Computed values

PBEsol on HSE06 geometries run on A-type lanthanum oxide, v_O-Sr_La, charge 0, spin 1/2, on the O site with 6 La at a mean 2.73 Å, about Cs symmetry, nucleus: La with 7 O at 2.35 to 2.73 Å, 5.52 Å from the atom with the most spin (remark: the isotropic part lacks core polarization) finished: A_iso(¹³⁹La) = 13.0 MHz, b(¹³⁹La) (A∥ = a_iso + 2b) = 0.15 MHz